formula	space group	case	functional	remark	formation energy from the elements [eV per atom]	experiment
Ca2In4Si3Ge	Cm	-	PBEsol	-	-0.19	-
Ba3S2Se	P-3m1	-	PET-OMAD-S (machine-learned potential)	-	-2.08	-
Na2AgAuF8	Fmmm	-	PBEsol	-	-1.71	-
ZrAlB4	Pmmm	1 + 1 superlattice	optB86b-vdW	-	-0.48	-
YCuHfS4	Imma	-	r2SCAN	-	-1.71	-
ZnCd2SSe2	P3m1	-	LAK	doubtful: it includes the strain energy of another functional's geometry	-0.62	-
NaCl-type LaN	-	-	optB88-vdW	-	-1.57	formation enthalpy = -299.4 kJ/mol (298 K)
Hf4GeSi	I422	-	HSE06	-	-0.77	-
RbNa2CuO2	Pnnm	-	HSE06	-	-1.10	-
TiSn3Te7S	Pm	-	rVV10	-	-0.30	-
TaCu3	Fm-3m	-	r2SCAN	-	0.11	-
Zn2PSe4	I-42m	-	PBEsol	-	-0.27	-
Co2CuAl	I4/mmm	-	r2SCAN	-	-0.13	-
ZrNbVN3	P6322	-	HSE06	-	-1.19	-
Ti2TaMoNb2C6	C2	-	r2SCAN	-	-0.74	-
BaNiSnGe2	I4mm	-	MACE-MPA-0 (machine-learned potential)	-	-0.43	-
LuMoO4Br	P-1	-	PBEsol	-	-2.45	-
Tl3SeCl	C2/m	-	PBEsol	doubtful: it includes the strain energy of another functional's geometry	-0.50	-
MAX-phase V2CGe	-	-	HSE06	doubtful: it includes the strain energy of another functional's geometry	-0.60	-
MgPd2Ga	P4/mmm	-	BLYP	doubtful: it includes the strain energy of another functional's geometry	-0.61	-
Ta2NbSi6	C222	-	r2SCAN	-	-0.49	-
NaInS2	P-3m1	-	r2SCAN	-	-1.09	-
Zn2SnTe4	P-42m	-	HSE06	-	-0.41	-
SbTe2	C2/m	-	BEEF-vdW	-	-0.05	-